Simulation summary

| crystal | system | theory | remark | result |
|---|---|---|---|---|
| sapphire (Al2O3) | (N_O–Zn_Al) defect complex, charge 0, spin 1, about C1 symmetry | PBEsol on HSE06 geometries | - | combined contribution of all aluminum atoms to the net spin magnetisation 0.04 electrons; combined contribution of all nitrogen atoms to the net spin magnetisation 1.36 electrons; combined contribution of all oxygen atoms to the net spin magnetisation 0.54 electrons; combined contribution of all zinc atoms to the net spin magnetisation 0.07 electrons |
| wurtzite AlN | (Zr_Al–N_i) defect complex, charge -1, spin 1/2, about C1 symmetry | DD-PBE0 on HSE06 geometries | this charge is never the stable one | combined contribution of all aluminum atoms to the net spin magnetisation 0.07 electrons; combined contribution of all nitrogen atoms to the net spin magnetisation 0.94 electrons; combined contribution of all zirconium atoms to the net spin magnetisation -0.01 electrons |